DFT results

Ni5Si (Cmmm) by r2SCAN -> DOS within ~0.4 eV of EF 0.803 states/eV per atom, spin polarization near the Fermi level -44.92 %, highest zone-center phonon frequency of the computed cell 339.5 cm⁻¹, largest local spin magnetic moment μ_spin 0.450 Bohr magnetons